| crystal | space group | case | method | remark | result |
|---|---|---|---|---|---|
| aqueous oxidation of the Si-C bond of Si(OSiH3)3-CH3 (a cluster model of a low-k organosilicate) by H2O2 with F⁻ | - | multi-step oxidation pathway, 3 extra explicit waters, 1 mol L⁻¹ pre-associated etchant | LC-ωPBE-D3(BJ)/SMD//B3LYP-D4 | this method missed its lab check | ΔGRC relative to isolated reactants (T = 25 °C) 28.2 kJ mol⁻¹; Gibbs free energy difference ΔG at 25 °C of transition state 1 (Si-O formation accompanied by H transfer) with respect to the sum of the isolated reactants 79.2 kJ mol⁻¹; free energy of the adduct intermediate relative to the isolated reactants at 25 °C 73.9 kJ mol⁻¹; Gibbs energy of the second transition state relative to the separated reactants (C-O forms, Si-C breaks, O-O breaks and H transfer, 25 °C) 178.8 kJ/mol; ΔG(separated reactants → product complex) at 25 °C -307.9 kJ mol⁻¹ |
| a-SiO2 with an OH site density of 4.1 sites/nm² | - | reaction O-H* + MoO2Cl2 → O-MoO2Cl* + HCl at a full inhibitor layer of trimethoxy(phenyl)silane (bound by SiPh(OMe)3 + H* → SiC8H11O2* + CH4O; 2.1 per nm²), less one molecule per cell,, 1.45 nm² supercell | r²SCAN+rVV10 | not checked against measurements; one patch of a glass that a learned potential made; the reference layer relaxed to a lower form; the slab has a lower form | ETS relative to the separated reactants -0.17 eV; reaction barrier from the adsorbed state 0.79 eV; energy change of reaction from isolated reactants to adsorbed products -0.44 eV; reaction energy including product desorption, relative to the separated reactants -0.03 eV |
| fluorinated monoclinic HfO2(-111), with 18.3 F per nm² | - | C atom (bonded to H and 2 C) of intact adsorbed acetylacetone (enol), coverage 0.76 per nm² | r²SCAN+rVV10 | the surface is metastable, as it has a lower form; a bond of the surface opens | C–H bond length 1.08 Å; r(C-C) 1.39 Å; perpendicular height above the outermost heavy atom of the adsorbate-free substrate 2.3 Å |
| rock-salt MgO | - | Ce incorporated on the Mg sublattice (Ce_Mg), q = +2, defect density 1×10²⁰ cm⁻³, without phonon-carrier scattering | HSE06 (partly with r²SCAN force constants) + T-matrix and Boltzmann transport | the same calculation in r2SCAN missed its lab check on dopants that give free carriers; the defect's scattering is probably a little low | relative lowering of the 300 K lattice thermal conductivity 36 %; excess thermal resistivity at room temperature 10 m K/kW |
| Si(001)-(2×1) slab with the remaining surface sites passivated by hydrogen | - | band of the Ge-Cl stretch of Cl bonded to Ge (one mode per cell) at the reacting site after the step SiH3Cl(g) → SiH3* + Cl* (at neighbouring atoms of two dimers in one row (bare Ge and bare Ge)), cell area 2.4 nm² | DFT (PBEsol) | the product may have lower forms | harmonic vibrational wavenumber ν̃ 366 cm^-1 |
| Se-substitutional Sn in freestanding ML 1T-PtSe2 | - | - | hybrid DFT (HSE06) | such sites, shapes and spins missed their lab check | separation between the Sn atom and its closest neighbour, Pt, for q = 0 2.55 Å; QB(Sn) at q = 0 1.02 e; total spin magnetization for charge state -1 1 Bohr magnetons; separation between the Sn atom and its closest neighbour, Pt, for q = -1 2.61 Å; QB(Sn) at q = -1 0.90 e; total spin magnetization for charge state -2 0.0 Bohr magnetons |
| ZnO (space group P63mc) with 2.08% Hf occupancy of the Zn sites (8.8×10²⁰ Hf atoms per cm³) | - | periodic dopants in charge state q = 0, undoped lattice parameters from r2SCAN, w/o SOC | LAK on r²SCAN geometries | not checked against measurements | Fermi level relative to the conduction band minimum of the undoped host at the same electron concentration with a jellium background 1.442 eV |
| amorphous InGaZnO4 | - | O atom (bonded to 1 Ga and 2 Zn; 2.51 Å from the defect) at an O vacancy (charge +2; the missing O was bonded to 2 In and 2 Zn; nearest metals Zn at 2.1 Å, In at 2.3 Å, In at 2.4 Å, Zn at 2.6 Å and Ga at 3.2 Å) | DFT (r2SCAN) | not checked against measurements; a learned potential made the glass; without the cell's charged background, about 0.2 eV higher per unit of positive charge; with the core hole its sign may differ | initial-state oxygen 1s core-electron binding energy minus its mean value in the film without defects -0.05 eV; O 1s binding energy shift in the initial-state approximation, relative to the same atom without the defect 0.65 eV |
| the gas-phase dissociative electron attachment e⁻ + Te(NH2) → Te + NH2⁻ | - | - | B2GP-PLYP-D3(BJ)//ωB97X-D3(BJ) | not checked against measurements | minimum energy thermochemically required for the reaction at 0 K 1.54 eV |
| anatase TiO2 with 4 Zr for Ti in 8 formula units | - | one quasi-random cell, stress-free, space group P21 | DD-PBE0 on r²SCAN+rVV10 geometries | not checked against measurements | computed band gap Eg 4.03 eV |
| free-standing (0001) film of 5 cation layers cut from layered hexagonal (P63/mmc) GaN | - | pristine surface, indexed using lattice parameters 3.3, 3.3 and 4.7 Å | HSE06 on r²SCAN+rVV10 geometries | not checked against measurements | specific surface energy (mean of both faces) 0.32 J/m2; energy referenced to the bulk hexagonal wurtzite (P63mc) crystal 568.8 meV per cation; energy of the crystal that it was cut from relative to the bulk wurtzite (P63mc) phase 493.2 meV per cation; magnitude of the vacuum potential step across the slab 0.02 eV |
| isolated neutral C–Ca atom pair | - | head-on impact, CM-frame energies, lowest electronic state obtained | scalar-relativistic LDA | not checked against measurements | turning-point distance for a collision energy of 1 eV 1.414 Å; turning-point distance for a collision energy of 3 eV 1.306 Å; turning-point distance for a collision energy of 10 eV 1.120 Å; turning-point distance for a collision energy of 30 eV 0.930 Å; turning-point distance for a collision energy of 100 eV 0.722 Å; turning-point distance for a collision energy of 300 eV 0.518 Å |
| the reaction NH* + O* → OH* + N* on Mo/Si-terminated tetragonal MoSi2(110) | - | - | harmonic transition-state theory on RPBE//rev-vdW-DF2 | - | log10 of the site-normalized forward rate constant in s⁻¹ at unit coverages, 200 °C 0.0; log10 of the site-normalized forward rate constant in s⁻¹ at unit coverages, 300 °C 2.2; log10 of the site-normalized forward rate constant in s⁻¹ at unit coverages, 400 °C 3.8; log10 kb (s⁻¹ per site, unit coverages) at 300 °C 6.9 |
| bare Ru(0001) | - | reaction Hf(NMe2)4 → C8H23HfN4* + H* (by C-H scission; Hf(NMe2)4 = tetrakis(dimethylamido)hafnium) at a full inhibitor layer of aniline (bound by aniline → C6H6N* + ½ H2; 1.9 per nm²), 1.57 nm² cell, gas at 10 Pa | transition-state theory on rev-vdW-DF2//r²SCAN+rVV10 | not checked against measurements; with estimated vibrations | Arrhenius activation energy referenced to the adsorbed state at 250 °C 0.40 eV; log10(k/s⁻¹) from the adsorbed state at 250 °C 9.2; log10(k_−1/s⁻¹) for the reverse step at 250 °C 9.1; log10 of the reaction probability per impingement at T = 250 °C -5.0 |
| O_i point defect near the interface of a-HfO2 on a-InGaZnO4 | - | 3.9 Å from interface 1 in a-HfO2, coordinated by 3 Hf and 1 O in the +2 charge state and by 3 Hf in the -2 charge state | TASK | one site in one model; shallow levels aren't counted; includes a wider rearrangement of the stack; the defect moves or rebonds away from this site; its depth differs with its charge | q(EF = E_VBM), a-InGaZnO4 1 e; q at EF = E_CBM of amorphous InGaZnO4 -2 e |
| gaseous ZnCl(acac)⁻ | - | doublet, anion of: (acetylacetonato)chlorozinc | ωB97X-D3(BJ) | - | Zn–Cl separation 2.194 Å; distance between the central Zn atom and a coordinating O atom 1.885 Å; bond angle ∠(Cl–Zn–O) 127 deg; angle between two Zn–O bonds 107 deg |
| loss of a C atom from COH* to the Co/Si-terminated CoSi(100) surface, leaving OH* + C* | - | - | harmonic transition-state theory on optB88-vdW//rev-vdW-DF2 | the same calculation in rev-vdW-DF2 missed its lab check on barriers | 200 °C forward rate constant, log10(k/s⁻¹) 3.2; 300 °C forward rate constant, log10(k/s⁻¹) 4.8; 400 °C forward rate constant, log10(k/s⁻¹) 6.0 |
| the gas-phase dissociative ionization e⁻ + CrF2 → CrF⁺ + F + 2 e⁻ | - | - | r²SCAN-D4//ωB97X-D3(BJ) | not checked against measurements | minimum energy thermochemically required for the reaction at 0 K 13.46 eV |
| an O vacancy near the interface of amorphous Al2O3 on amorphous SiO2 | - | 5.4 Å into the amorphous Al2O3 from interface 2, at a site bonded to 2 Al, Fermi level at the VBM of amorphous Al2O3, against O2 molecules | HISS | one site in one model; a nearby site is lower; a lower state of another sort isn't counted; includes a wider rearrangement of the stack; not converged with the cell's size; a lower structure may be missing; not checked against measurements | E^f (q = +2) -3.98 eV |
| AlCl3 adsorbed on Cl-terminated Ge(111), with one Cl on each top Ge atom | - | molecularly adsorbed at 0.80 per nm² | rev-vdW-DF2//r²SCAN+rVV10 | not checked against measurements; counts from the monomer, though the vapour can be largely dimers | adsorption energy E_ads (negative = exothermic) -0.32 eV |
| ZB GaAs | - | W in an interstitial position (W_i), most stable configuration of each charge state | DFT (r2SCAN) | - | transition level ε(+/0) measured from the VBM 0.69 eV; rate of change with pressure of ET − EV for the (+1/0) level -13 meV/GPa; ∂(E_CBM − ε(+1/0))/∂P 124 meV/GPa |
| isolated neutral Rb–Xe atom pair | - | head-on impact, CM-frame energies, lowest electronic state obtained | scalar-relativistic CCSD(T) | not checked against measurements | turning-point distance for a collision energy of 1000 eV 0.703 Å; turning-point distance for a collision energy of 3000 eV 0.4926 Å |
| N_O defect in a-In-Ga-Zn-O with a cation ratio of In:Ga:Zn = 10:1:1 | - | - | hybrid DFT (HSE06) | a learned potential made the glass; not checked against measurements, and a related check on crystals missed; the sites that gave a value needn't be typical | standard deviation over sites of the reaction energy for filling the O vacancy from ½N2 (charge 0 when empty, -1 when filled, Fermi level at the CBM) 0.50 eV; standard deviation over sites of the reaction energy for filling the O vacancy from ½N2 (charge +2 when empty, -1 when filled, Fermi level at the CBM) 0.69 eV |
| w-AlN:(Hf,C) with Hf substituting 8.33% of cations and C substituting 8.33% of anions | - | fully relaxed, single Al44Hf4C4N44 SQS | hybrid DFT (HSE06) | this method missed its lab check | computed band gap Eg (counting any defect levels) 3.99 eV |
| amorphous Si3N4 with 4.3 F and 4.3 NH per nm² | - | etch step (*N)3SiF + HF(g) + HF(g) → (*N)2SiF2 + *NH + HF(g) (HF breaking the Si-N back bond, with a second HF as the proton's relay), at the Si that starts bonded to F at 1.58, N at 1.73, N at 1.77 and N at 1.80 Å, whose 1.80 Å bond breaks, 1.16 nm² cell | HSE06-D3(BJ)//r²SCAN+rVV10 | one patch of a glass that a learned potential made; one site of one small amorphous model; the surface is metastable, as it has a lower form | computed gap between the highest occupied and lowest unoccupied levels of the thin slab before reaction, including surface states 4.96 eV; pre-reaction highest occupied energy level of the slab with respect to vacuum -6.93 eV; position of the slab's lowest empty level prior to reaction, with the vacuum level set to zero -1.96 eV; computed thin-slab bandgap (transition state, surface states included) 4.89 eV |
| InP (F-43m) with Bi on 1.56% of the P sites (3.1×10²⁰ cm⁻³) | - | periodic array of neutral dopants, at the undoped r2SCAN+rVV10 lattice, site symmetry -43m | DFT (r2SCAN) | not checked against measurements | avg. NN bond length at the Bi atom 2.785 Å; Bi off-centering distance 0.00 Å; mean bond distance between the atom to be replaced and its first neighbours in the perfect host crystal 2.549 Å |
| crystalline MgCl2 | R-3m | etch reaction MgCl2(s) + 2 PEt3(g) → MgCl2(PEt3)2(g) | RPBE//r²SCAN+rVV10 | only r2SCAN+rVV10 has a lab check's verdict | overall reaction energy per atom removed 0.07 eV |
| C at the Σ11 (332)[1-10] symmetric tilt grain boundary in bcc Mo | - | one segregated atom for every 0.93 nm² of boundary | DFT (PBEsol) | only its sign in r2SCAN was checked against measurements | ΔW_sep per solute atom (Rice-Wang), as-cleaved solute site, negative for embrittlement 0.87 eV |
| gas-phase reaction [HfH4]2 → 2 HfH4 | - | - | r²SCAN-D4//PBE0-D3(BJ) | not checked against measurements | heat of dissociation at 298 K 169.2 kJ mol⁻¹ |
| In2O3 in the amorphous phase | - | O atom (bonded to 3 In; 3.07 Å from the defect) (the higher in coupling of 2 such) at an O vacancy holding one H (charge +1; as H on metal; the missing O was bonded to 4 In; nearest metals In at 1.9 Å, In at 2.2 Å, In at 2.3 Å, In at 2.5 Å and In at 3.7 Å) | HSE06 on r²SCAN geometries | such values missed their lab check; a learned potential made the glass | ¹⁷O C_Q 5.82 MHz |
| one He atom on freestanding O-doped porous graphene (one C₆ ring removed, O substituting for the 6 rim atoms) | - | - | HSE06-D3(BJ) on r²SCAN+rVV10 geometries | r2SCAN+rVV10 missed its lab check on the few such cases measured; partly strain, at r2SCAN+rVV10's lattice constant | ETS − E_sheet − E_gas for permeation 0.001 eV; ΔE‡ for passage through the sheet from the physisorption well 0.026 eV |
| hydrogenated amorphous silicon-carbon alloy (a-SiC:H) with 42 at.% H (model composition Si40C44H60) | - | reaction Si-Si + HF → Si-F + H-Si of one molecule with one Si-Si bond, for cleavage of one 2.47 Å bond chosen for its low TS energy, with attack on Si bound to 3 C and 1 Si, the leaving-group Si joined to 3 C and 1 Si at 101°, 110° and 119° to the cleaved bond | r²SCAN+rVV10 | barely checked against measurements; the glass is a bond-switching model; other bonds change too; probably about 0.2 eV too low, to judge by coupled cluster on molecules | TS energy (relative to the isolated molecule and bare glass) 0.87 eV; E_act with respect to the molecule's most favorable state next to the bond 0.68 eV |